Simulation summary

| formula | space group | method | result |
|---|---|---|---|
| intermetallic CrMnRu | Imma, orthorhombic | r2SCAN | bare Drude plasma energy 3.96 eV; lowest bare plasma energy over all polarisations 3.32 eV; energy of the lowest plasmon mode 10.74 eV; plasmonic FOM (−Re ε/Im ε) at 633 nm 0.14; percentage of solar radiation absorbed by an opaque slab 33 %; visible transmittance T_vis at a film thickness of 10 nm 11 % |
| intermetallic V5Fe3 | P4/mmm, tetragonal | r2SCAN | bare Drude plasma energy 3.71 eV; lowest bare plasma energy over all polarisations 2.42 eV; energy of the lowest plasmon mode 15.85 eV; percentage of solar radiation absorbed by an opaque slab 39 %; visible transmittance T_vis at a film thickness of 10 nm 18 %; spectral extent of optical hyperbolicity 0.00 eV |
| intermetallic YIrIn4Ga | P4/mmm, tetragonal | r2SCAN | bare Drude plasma energy 4.89 eV; lowest bare plasma energy over all polarisations 4.16 eV; energy of the lowest plasmon mode 12.79 eV; plasmonic FOM (−Re ε/Im ε) at 633 nm 0.05; percentage of solar radiation absorbed by an opaque slab 38 %; visible transmittance T_vis at a film thickness of 10 nm 20 % |
| intermetallic Mg2TiRh3 | P4/mmm, tetragonal | r2SCAN | bare Drude plasma energy 4.41 eV; energy of the lowest plasmon mode 8.51 eV; plasmonic FOM (−Re ε/Im ε) at 633 nm 0.11; percentage of solar radiation absorbed by an opaque slab 41 %; visible transmittance T_vis at a film thickness of 10 nm 28 %; spectral extent of optical hyperbolicity 0.00 eV |